Calculated properties

DFT-r2SCAN gives polar orthorhombic (Pca21) Hf0.75Zr0.25O2 with Ga on 12.5% of the cation sites and compensating vacancies on 3.12% of the O sites (zero external stress, one Hf21Zr7Ga4O62 SQS supercell, one domain, index 1 for the long axis and 3 for the polar axis, pointing along P relative to fluorite) (remark: not checked against measurements; the polar phase is strongly distorted) an elastic stiffness C11 of 297 GPa, an elastic stiffness C22 of 366 GPa, an elastic stiffness C33 of 368 GPa, an elastic stiffness C23 of 125 GPa, an elastic stiffness C13 of 84 GPa and an elastic stiffness C12 of 114 GPa.